Computed values

With PBE0-D3(BJ)/SMD//B3LYP-D4, we obtain for the breaking of the Si–N bond of Si(NH2)2-NH by a water molecule with the aid of H3PO4 in aqueous medium (silicon nitride modeled as the ring cluster Si(NH2)2NH(SiH2NH)) (microsolvated by 3 extra waters, 1 mol/L etchant, associative route) (remark: this method missed its lab check) a G_rel of the reactant complex (RC) at 25 °C, with the infinitely separated reactants set to zero of -14.0 kJ mol⁻¹, a free energy of the Si–O bond-forming transition state TS1 relative to the isolated reactants at 25 °C of 1.3 kJ mol⁻¹, a Gibbs energy change from the separated reactants to the first intermediate (adduct) at 25 °C of -10.0 kJ mol⁻¹, a Gibbs free energy change from the separated reactants to the second intermediate, an adduct, at 25 °C of -42.3 kJ mol⁻¹, a ΔG(TS3, H transfer) vs. separated reactants at 25 °C of -41.4 kJ mol⁻¹ and a ΔG(INT3, adduct) vs. separated reactants at 25 °C of -62.8 kJ mol⁻¹.
Calculations on an N atom (bonded to 2 C and Ta; N-C 1.43 to 1.45 Å, N-Ta 2.04 Å; one of 4 alike) of intact adsorbed Ta(NMe2)5 on bare C54-phase TiSi2(001) (surface concentration Γ = 0.64 nm⁻²) with RPBE ΔSCF on r2SCAN+rVV10 geometries (remark: not checked against measurements; the thin slab distorts; the surface is metastable, as it has a lower form; at best metastable, as a reacted form is lower; the hole is probably overscreened in this small cell) yield a core-level N 1s binding-energy shift (relative to N bonded to 2 C and Ta in gaseous Ta(NMe2)5, a mean over 4 such atoms, after adding the adsorbate-free surface's work function) of -0.55 eV.
Calculations on α-PbO2-type TiO2 with 1 La for Ti and 1 V for Ti in 16 formula units (lowest arrangement found, stress-free) with DFT-LDA (remark: the same calculation in r2SCAN+rVV10 missed its lab check; the rutile cell is partly reconstructed; the rutile cell can't hold a distortion that may lower it; the α-PbO2-type cell is partly reconstructed; these methods wrongly put other TiO2 phases below rutile; the α-PbO2-type cell's phonons weren't tested) yield a total-energy difference (this phase minus rutile) of -52.6 meV per formula unit.
With rev-vdW-DF2//r2SCAN+rVV10, we obtain for the reaction Cl(g) → Cl(surface) on Cl-passivated Ge(111) slab, one Cl per top Ge atom, with 1.6 Cl per square nanometre adsorbed on it (periodic surface cell, 1.25 nm² in area) (remark: r2SCAN+rVV10 missed its lab check on metals; a rebuilt layer, which a real surface needn't reach) an average reaction energy from zero to this coverage of -2.04 eV.